Calculated properties

ZrB2 (#191), vacancy-mediated Co diffusion, occupying the Zr lattice site, associated with a missing Zr atom by PBEsol on r2SCAN geometries (remark: the same calculation in r2SCAN missed its lab check; may not be converged with the cell's size; an upper bound; a lower path may be missing) => activation energy of diffusion at a fixed vacancy concentration 4.37 eV